Simulation summary

Compound	Space group	Case	Theory	Mean distance to the closest neighbouring atom [angstrom]	Distance between the top and bottom atomic planes of the slab [angstrom]	Minimum nearest-neighbour distance [angstrom]
InAgMg$_{2}$S$_{4}$	Cm, No. 8	(010) slab, 10.1 Å film	HSE	2.413	8.812	2.322
AuPd$_{2}$Hf$_{2}$	Cmcm, No. 63	(001) slab, 9.7 Å film	r²SCAN	2.709	7.279	2.661
Ni2Cu	C2/c	(001) surface, 6.1 Å film	r²SCAN	2.445	4.149	2.432
BaAgBiSe3	P21/m	(010) surface, 8.5 Å film	HSE	2.764	7.816	2.573
Ag8In3	C2/m	(100) surface, 13.5 Å film	r²SCAN	2.877	12.73	2.780
SnMgK$_{2}$Te$_{4}$	I-42m, No. 121	(100) slab, 4.3 Å film	HSE	2.987	2.809	2.766
CuNi	P6$_{3}$/mmc, No. 194	(10-10) slab, 6.4 Å film	GGA-PBEsol	2.411	5.166	2.356
Ca2BiF	P21/c	(001) surface, 3.4 Å film	HSE	2.423	1.249	2.174